{"formula": "Si", "sg": "Fd3̄m", "case": "(111)[112̄] shear test under a steady hydrostatic tensile preload of 2 GPa, otherwise free to deform, stress and strain zeroed after preloading", "xc": "r2SCAN", "enthalpy of deformation (1.4% strain in shear) [meV/atom]": 0.7, "enthalpy of deformation (3.5% strain in shear) [meV/atom]": 4.6, "enthalpy of deformation (7% strain in shear) [meV/atom]": 17.9, "enthalpy of deformation (10.5% strain in shear) [meV/atom]": 39.0, "enthalpy of deformation (14% strain in shear) [meV/atom]": 66.8, "enthalpy of deformation (17.5% strain in shear) [meV/atom]": 99.6}
{"formula": "silicon–tellurium neutral-atom pair in isolation", "case": "energies in the center-of-mass system, collision at zero impact parameter, lowest state found", "xc": "scalar-relativistic Hartree-Fock", "remark": "not checked against measurements", "turning-point distance for a collision energy of 1 eV [angstrom]": 1.844, "turning-point distance for a collision energy of 3 eV [angstrom]": 1.767, "turning-point distance for a collision energy of 10 eV [angstrom]": 1.602, "turning-point distance for a collision energy of 30 eV [angstrom]": 1.371, "turning-point distance for a collision energy of 100 eV [angstrom]": 1.059, "turning-point distance for a collision energy of 300 eV [angstrom]": 0.804}